Simulation summary

- tetragonal ordered AlSb0.5As0.5 in P-4m2, beryllium-for-aluminum substitution (Be_Al), alloy with ordered site occupancies: r2SCAN+rVV10 r_min(Be–As), charge state q = 0 2.30 Å, Be displacement from the ideal lattice site, charge state 0 0.09 Å
- Al8SbAs7 in F-43m, Be on Al's site, an ordered alloy, on the 16e site with 3 As + 1 Sb neighbours at a mean 2.49 Å: HSE06 r_min(Be–As), charge state q = 0 2.28 Å, Be displacement from the ideal lattice site, charge state 0 0.09 Å, r_min(Be–As), charge state q = -1 2.30 Å, Be displacement from the ideal lattice site, charge state -1 0.02 Å